DFT (r2SCAN) gives H interstitial near the amorphous HfO2/amorphous InGa3Zn2O8 interface (0.9 Å into the amorphous InGa3Zn2O8 from interface 2, bonded to 1 O at charge +1, bonded to 1 Hf + 2 Zn at charge -1) (remark: one site in one model; shallow levels aren't counted) a thermodynamically stable charge state for all Fermi levels in the gap of amorphous InGa3Zn2O8 of 1 e.